Compound & Case & Functional & Remark & Result \\
\hline
ScF3(100), fivefold site & reaction Sc* + 3 F* + 2 Zn(C2H5)2(g) → Sc vacancy + ScF(C2H5)2(g) + 2 ZnF(C2H5)(g) at a top Sc atom (originally bonded to 5 F), 1.62 nm² cell & r²SCAN+rVV10 & this method missed its lab check on which materials etch; includes a rearrangement of the surface; the vacancy's form may be peculiar to r2SCAN+rVV10 & overall reaction energy per atom removed 8.02 eV \\
bare Ta(110) & C atom (in C3H9Si; bonded to 3 H and Si) of reacted SiMe3Cl (split into C3H9Si (on Ta) and Cl (on Ta)), coverage 0.81 per nm² & RPBE ΔSCF on r²SCAN+rVV10 geometries & its lab check passed, but had no case like this; other products may be lower & core-level C 1s binding energy (from the Fermi level, calibrated to one measured line) 283.88 eV \\